Computed values

Task: estimate the r2SCAN ΔSCF result for the Ge vacancy neighboring Ge-site P (V_Ge–P_Ge) in alpha-quartz germanium dioxide (space group #152) (charge -3, atom: Ge with 5 O at 1.80 to 1.90 Å and 1 Ge at 2.68 Å, 1.9 Å from the defect) (remark: such values missed their lab check).
Answer: core-level Ge 2p binding-energy shift (relative to the perfect crystal) -2.07 eV, initial-state part of the Ge 2p shift (relative to the perfect crystal) -1.99 eV and final-state (screening) part of the Ge 2p shift (relative to the perfect crystal) -0.08 eV

Task: estimate the r2SCAN result for a Zn atom (bonded to 4 O; 3.18 Å from the defect) at an O vacancy with one H 2.6 Å away (charge -1; as H on metal; the missing O was bonded to 2 In and 2 Zn; the metals nearest to the vacant site are Zn at 1.6 Å, In at 1.9 Å, In at 2.1 Å, Zn at 2.5 Å and Zn at 3.5 Å) in amorphous InGaZnO_x (In/Ga/Zn molar ratio 2/1/1) (remark: not checked against measurements; a learned potential made the glass; metals trap two of the electrons, and in HSE06 such forms are almost never as stable as charge +1; without the cell's charged background, about 0.2 eV higher per unit of positive charge; with the core hole its sign may differ).
Answer: initial-state Zn 1s binding-energy shift (relative to its element's mean in the defect-free film) 0.37 eV and initial-state Zn 1s binding-energy shift (relative to the same atom without the defect) 0.19 eV

Task: estimate the ωB97M-V//r2SCAN+rVV10 result for the reaction ZrI* + F* + HI(g) → ZrI2* + HF(g) at a top Zr atom (originally bonded to 6 F; already out on the surface, 6.4 Å from its lattice site) on ZrO2(-111) (monoclinic, fluorinated surface, 18.0 F/nm²) (after surface restructuring, in a cell of 1.33 nm²) (remark: not checked against measurements; a state may be metastable; the surface has many rebuilt forms, and lower ones may exist; the surface is metastable, as it has a lower form).
Answer: reaction energy of the ligand's uptake 0.41 eV

Task: estimate the optB88-vdW//rev-vdW-DF2 result for the reaction CH3C(CH)(O)O* + O* → CH3C(C)(O)O* + OH* on the Ir(100) surface (remark: the same calculation in rev-vdW-DF2 missed its lab check).
Answer: activation barrier from the separately adsorbed reactants 0.81 eV

Task: estimate the PBE0-D3(BJ)//ωB97X-D3(BJ) result for the gas-phase dissociative ionization e⁻ + SbH2(NiPr2) → SbH(NiPr2) + H⁺ + 2 e⁻ (remark: not checked against measurements).
Answer: thermochemical threshold energy at 0 K 16.12 eV

Q: What does r2SCAN on PBEsol geometries give for Nb randomly substituted for Al in tetragonal copper dialuminide (CuAl2) (space group #140) (c = 11.9/100 per lattice site, or 18% relative to Al sites only)?
A: The rough share of the projected density of states at the Fermi level (on Cu) is 33 %, the rough share of the projected density of states at the Fermi level (on Al) is 17 % and the rough share of the projected density of states at the Fermi level (on Nb) is 51 %.

Q: What does PBEsol on HSE06 geometries give for Sn on Si's site next to interstitial Cu in alpha-quartz SiO2 (space group P3221) (charge +2, spin 1/2, about C1 symmetry, nucleus: O with 2 Si at 1.62 to 1.65 Å, 2.58 Å from the atom with the most spin)?
A: The isotropic ¹⁷O hyperfine coupling a is -10.7 MHz, the axial ¹⁷O hyperfine coupling b (A∥ = a + 2b) is -3.80 MHz, the quadrupole coupling eQVzz/h of ¹⁷O is -4.57 MHz and the net spin on the atom (in its Voronoi cell) is 0.021 electrons.

Q: What does r2SCAN ΔSCF on r2SCAN+rVV10 geometries give for a C atom (bonded to H, N and C; one of 2 alike) of intact adsorbed pyridine on monoclinic HfO2(001) after amination, with bridge-bonded NH2 at 3.8 nm⁻² and bridge-bonded OH at 3.8 nm⁻² (adsorbed at an areal density of 0.95/nm²) (remark: not checked against measurements; the surface is metastable, as it has a lower form)?
A: The initial-state part of the C 1s shift (relative to C bonded to H, N and C in gaseous pyridine) is 0.58 eV.

Task: estimate the HISS result for Ga-site Ag (Ag_Ga) in gallium phosphide (GaP) (total magnetic moment 2 μB for q = 0 and 1 μB for q = -1) (remark: the spin is unsure; such values missed their lab check).
Answer: relaxation energy (charge 0, from the geometry of charge -1) 0.15 eV, Huang Rhys factor (charge 0, from the geometry of charge -1) 8.0, effective phonon energy (charge 0, along the 0/-1 configuration coordinate) 17 meV, relaxation energy (charge -1, from the geometry of charge 0) 0.16 eV, Huang Rhys factor (charge -1, from the geometry of charge 0) 8.2 and effective phonon energy (charge -1, along the 0/-1 configuration coordinate) 18 meV

Q: What does r2SCAN ΔSCF on r2SCAN+rVV10 geometries give for a surface W atom (bonded to 10 W, and to C of the adsorbate; 0.1 Å above the adsorbate-free surface's top heavy atom; one of 2 alike) beside the adsorbed product of the step Ni(CO)4 → Ni(CO)3* + CO* on pristine W(110) (adsorbed at an areal density of 0.88/nm²) (remark: its lab check passed, but had no case like this; the product may have lower forms)?
A: The core-level W 4f7/2 binding energy (from the Fermi level, calibrated to one measured line) is 31.29 eV, the core-level W 4f7/2 binding-energy shift (relative to the substrate's own line) is -0.10 eV, the initial-state part of the W 4f7/2 shift (relative to the substrate's own line) is -0.06 eV and the final-state (screening) part of the W 4f7/2 shift (relative to the substrate's own line) is -0.04 eV.

Task: estimate the ωB97M-V/SMD//B3LYP-D4 result for NH3-assisted hydrolysis of the Si–O bond in the silicon oxynitride cluster model Si(NH2)2(OH)-OSiH3 in aqueous solution (extra explicit waters: 3, etchant: 1 M, mechanism: associative) (remark: this method missed its lab check).
Answer: electronic energy of the product complex relative to the separated reactants -37.8 kJ/mol

Q: What does HSE06 at r2SCAN's lattice give for Zr on Y's site next to interstitial H in cubic Y2O3 (space group Ia-3) (charge -1, C1 symmetry, local vibrational mode: the 3rd highest of 3)?
A: The harmonic wavenumber is 956 cm-1.

Task: estimate the r2SCAN result for an O atom (bonded to 3 Ga; 2.84 Å from the defect) at an O vacancy holding two H (charge +2; as one H on metal and a hydroxyl; the missing O was bonded to 1 In, 1 Ga and 2 Zn; nearest metals Zn at 1.9 Å, Zn at 2.0 Å, Ga at 2.2 Å, In at 2.4 Å and Ga at 3.5 Å) in amorphous InGaZnO_x (In/Ga/Zn molar ratio 1/4/1) (remark: not checked against measurements; a learned potential made the glass; the structure isn't a minimum in HSE06; without the cell's charged background, about 0.2 eV higher per unit of positive charge; with the core hole its sign may differ).
Answer: initial-state O 1s binding-energy shift (relative to its element's mean in the defect-free film) 0.18 eV and initial-state O 1s binding-energy shift (relative to the same atom without the defect) 0.01 eV

Q: What does TASK give for a V_O–H complex near the Si(001)/Si4O5N2 interface (a-Si4O5N2 side of interface 1, d = 1.5 Å) (remark: one site in one model; the passivant doesn't stay bonded at the defect; the same calculation in HSE06 missed its lab check)?
A: The transition level above valence band of Si (+1/-1) is 0.45 eV.

Task: estimate the LDA result for t-phase Hf0.25Zr0.75O2 (P42/nmc) with 3.12% Ba (cation-site basis) and 1.56% compensating O vacancies (O-site basis) (fully relaxed Zr24Hf7BaO63 supercell, one special quasi-random structure) (remark: the same calculation in r2SCAN+rVV10 missed its lab check; the tetragonal cell is distorted, and is tetragonal only on average).
Answer: mean static permittivity (at fixed strain) 36.0, lowest principal static permittivity (at fixed strain) 26.8, middle principal static permittivity (at fixed strain) 37.4 and highest principal static permittivity (at fixed strain) 43.7

Q: What does transition-state theory with Eckart tunneling on PW6B95-D3(BJ)//ωB97X-D3(BJ) give for the bimolecular gas-phase exchange reaction Si(CH3)4 + SiH3N(CH3)2 → Si(CH3)3(N(CH3)2) + SiH3CH3 (remark: not checked against measurements)?
A: The log10 of the rate constant in cm³ molecule⁻¹ s⁻¹ (100 °C, high-pressure limit) is -45.8, the log10 of the rate constant in cm³ molecule⁻¹ s⁻¹ (200 °C, high-pressure limit) is -39.6, the log10 of the rate constant in cm³ molecule⁻¹ s⁻¹ (300 °C, high-pressure limit) is -35.5 and the log10 of the rate constant in cm³ molecule⁻¹ s⁻¹ (400 °C, high-pressure limit) is -32.7.

Task: estimate the HISS result for N on O's site with added H near the interface of amorphous Al2O3 on amorphous InGaZnO4 (2.5 Å into the amorphous InGaZnO4 from interface 1) (remark: one site in one model; includes a wider rearrangement of the stack; the passivant doesn't stay bonded at the defect; an unsure charge correction; not checked against measurements).
Answer: binding energy (positive if bound) relative to a free H atom (charge +4 before and after) 2.60 eV, binding energy (positive if bound) relative to a free H atom (Fermi level at the VBM of amorphous InGaZnO4) 5.89 eV and binding energy (positive if bound) relative to a free H atom (Fermi level at mid-gap of amorphous InGaZnO4) 4.11 eV

Q: What does r2SCAN + one-dimensional multiphonon theory with HSE06 coupling give for B-site Ni (Ni_B) in cubic boron nitride (total magnetic moment 2 μB for q = -1 and 1 μB for q = -2) (remark: such values missed their lab check badly, and real capture can be far faster)?
A: The direct multiphonon capture cross-section at 300 K (electron capture at charge -1) is 1.3e-17 cm².

Task: estimate the LC-ωPBE-D3(BJ)/SMD//B3LYP-D4 result for the aqueous oxidation of the Si-H bond of SiH2(CH3)-H (a cluster model of hydrogen-rich SiC or SiCO) by H2O2 (3 further explicit waters, etchant at 1 mol/L, an alternative to the lowest path found, multistep oxidation) (remark: this method missed its lab check).
Answer: Gibbs energy barrier at 25 °C (largest rise from the reactants or any minimum reached first) 164.4 kJ/mol

Task: estimate the HSE06 on r2SCAN geometries result for an O atom (bonded to 2 Ga and 1 Zn; 2.90 Å from the defect) at an O vacancy holding one H (charge -1; as H on metal; the missing O was bonded to 1 Ga and 3 Zn; nearest metals Zn at 1.5 Å, Ga at 1.7 Å, Zn at 2.0 Å, Zn at 2.3 Å and Ga at 3.4 Å) in amorphous In-Ga-Zn oxide (In:Ga:Zn = 1:3:6) (remark: such values missed their lab check; a learned potential made the glass; metals trap two of the electrons, and in HSE06 such forms are almost never as stable as charge +1).
Answer: quadrupole coupling C_Q of ¹⁷O 6.11 MHz

Q: What does r2SCAN give for an O atom (bonded to 1 In and 2 Ga; 2.77 Å from the defect) at an O vacancy holding one H (charge -1; as H on metal; the missing O was bonded to 3 Ga; nearest metals Ga at 1.8 Å, Ga at 1.8 Å, Ga at 2.6 Å, Ga at 3.4 Å and Ga at 3.5 Å) in a-In-Ga-O (cation ratio In:Ga = 1:5) (remark: not checked against measurements; a learned potential made the glass; metals trap two of the electrons, and in HSE06 such forms are almost never as stable as charge +1; includes a lasting rearrangement of the glass; without the cell's charged background, about 0.2 eV higher per unit of positive charge; with the core hole its sign may differ)?
A: The initial-state O 1s binding-energy shift (relative to its element's mean in the defect-free film) is 0.20 eV and the initial-state O 1s binding-energy shift (relative to the same atom without the defect) is 0.04 eV.

Task: estimate the r2SCAN-D4/SMD//B3LYP-D4 result for the aqueous oxidation of the Si-H bond of Si-H at a corner of a ten-atom cage cut from silicon and capped with H, as on a (111) face (a cluster model of silicon) by peracetic acid with HF (3 additional explicit water molecules, 1 M preassociated etchant, single-step oxidation) (remark: this method missed its lab check; the change with temperature is unreliable; another saddle is lower in this method).
Answer: log10 of the Eyring rate per bond in s⁻¹ (80 °C, 1 mol/L of preassociated etchant) -1.2

Q: What does HSE06 on r2SCAN geometries give for an O atom (bonded to 3 In; 2.97 Å from the defect) at an O vacancy holding one H (charge +1; as H on metal; the missing O was bonded to 3 In; nearest metals In at 2.2 Å, In at 2.5 Å, In at 2.6 Å, In at 2.8 Å and Ga at 3.0 Å) in a-In-Ga-O (cation ratio In:Ga = 3:1) (remark: such values missed their lab check; a learned potential made the glass)?
A: The quadrupole coupling C_Q of ¹⁷O is 5.23 MHz.

Q: What does a mean-field microkinetic model on RPBE//rev-vdW-DF2 (worse than guessing on published processes) give for thermal ALD of TaSi2 on Si-terminated TaSi2(10-12) from TaH3Cp2, then SiH2Cl2 (doses: 10 Pa for 2 s then 100 Pa for 10 s, with 5 s purges) (remark: this model missed its lab check; the model has no sink for the precursor's carbon, so any that stays limits growth; some by-products' volatility is assumed; saturation is unsure, as dense layers rebuild the surface; no growth of TaSi2; that may be false, as this functional puts deposition too far uphill)?
A: The net Si growth per cycle (100 °C) is 0.00 atoms/nm², the net Ta growth per cycle (100 °C) is 0.00 atoms/nm², the net Si growth per cycle (200 °C) is 0.00 atoms/nm², the net Ta growth per cycle (200 °C) is 0.00 atoms/nm², the net Si growth per cycle (300 °C) is 0.00 atoms/nm² and the net Ta growth per cycle (300 °C) is 0.00 atoms/nm².

Q: What does r2SCAN on HSE06 geometries give for Zr-site Ru (Ru_Zr) in monoclinic zirconia (charge 0, spin 1, about C1 symmetry, nucleus: Zr with 7 O at 2.05 to 2.26 Å, 3.17 Å from the atom with the most spin) (remark: hardly checked against measurements for such a metal; the isotropic part lacks core polarization; in a test radical the isotropic part was over 25% off the all-electron value)?
A: The axial ⁹¹Zr hyperfine coupling b (A∥ = a + 2b) is -1.02 MHz.

Task: estimate the HSE06 result for interstitial hydrogen in amorphous indium gallium magnesium oxide (In:Ga:Mg = 1:1:1) (154-atom model no. 3) (remark: a learned potential made the glass; the activation energy is too high, to judge by measurements on In-Ga-Zn oxides).
Answer: long-range migration barrier from the deepest site (charge +1) 1.52 eV

Q: What does r2SCAN-D4/SMD//B3LYP-D4 give for aqueous-phase Hf–O bond breaking by H3PO4 in the Hf(OH)3-OZr(OH)3 cluster modelling doped or mixed-composition HfO2 (3 additional explicit waters, etchant concentration 1 mol/L, via initial coordination of the entering group to the metal) (remark: this method missed its lab check; in ωB97M-V/SMD it lies below a neighboring minimum, so is no barrier from that side; a structure keeps a stray imaginary mode; includes the metal's uptake of water; the metal may hold too few waters; forms with a further bridge, which can be much lower, were left out)?
A: The Gibbs energy of the second transition state relative to the separated reactants (H transfer, 25 °C) is -115.1 kJ/mol.

Task: estimate the PBE0-D3(BJ)/SMD//B3LYP-D4 with 12 explicit outer waters result for the solution-phase equilibrium HPO4²⁻ + [Ba(H2O)9]²⁺ ⇌ [Ba(HPO4)(H2O)7]⁰ + 2 H2O (solvent: water) (ligand, in any protonation state: phosphate) (remark: the same calculation in ωB97M-V/SMD missed its lab check; the method's mean absolute error on like measurements is 3.3 log units).
Answer: log10 of the binding constant at 25 °C 0.3

Task: estimate the HSE06 result for interstitial carbon near the interface of SiO2 on Si3N4 (1.3 Å into the amorphous SiO2 from interface 2, bonded to 1 N + 1 O + 1 Si at charge +2, bonded to 1 O + 2 Si at charge -2) (remark: one site in one model; a metastable level; its depth differs with its charge; this method missed its lab check).
Answer: transition level above valence band of amorphous Si3N4 (+2/+1) 0.51 eV, transition level below conduction band of amorphous Si3N4 (+2/+1) 3.94 eV, transition level above valence band of amorphous SiO2 (+2/+1) 2.84 eV and transition level below conduction band of amorphous SiO2 (+2/+1) 4.63 eV

Q: What does DD-r2SCAN give for B on C's site next to S on C's site in 4H-SiC (space group P63mc) (in its lowest form at each charge) (remark: not checked against measurements)?
A: The lowest principal value of the elastic dipole (positive if it expands the crystal) (charge -1, Fermi level at the valence band top) is 21.0 eV, the middle principal value of the elastic dipole (positive if it expands the crystal) (charge -1, Fermi level at the valence band top) is 24.2 eV and the highest principal value of the elastic dipole (positive if it expands the crystal) (charge -1, Fermi level at the valence band top) is 25.8 eV.

Task: estimate the r2SCAN+rVV10 result for the band of the Si-H stretch of SiH bonded to Si (one mode per cell) at the reacting site after the step SiH2CH3* → SiH* + CH4(g) (at two bonded surface atoms (Si-SiH2CH3 and Si-H)) on Si(110) covered with hydrogen except at the reacting site (1.3 nm² surface cell) (remark: not checked against measurements; the product may have lower forms).
Answer: infrared intensity (per cell, field normal to the surface) 7.5 km/mol

Task: estimate the r2SCAN result for an O atom (bonded to 2 Ga and 1 Zn; to 2 Ga and 2 Zn without the defect; 3.46 Å from the defect) at an O vacancy with one H 3.9 Å away (charge -1; as H on metal; the missing O was bonded to 1 Ga and 3 Zn; the metals nearest to the vacant site are Zn at 1.5 Å, Zn at 1.6 Å, Zn at 1.8 Å, Zn at 2.0 Å and Zn at 3.3 Å) in a-Ga-Zn-O (cation ratio Ga:Zn = 1:2) (remark: not checked against measurements; a learned potential made the glass; metals trap two of the electrons, and in HSE06 such forms are almost never as stable as charge +1; without the cell's charged background, about 0.2 eV higher per unit of positive charge; with the core hole its sign may differ).
Answer: initial-state O 1s binding-energy shift (relative to its element's mean in the defect-free film) -0.04 eV and initial-state O 1s binding-energy shift (relative to the same atom without the defect) -0.06 eV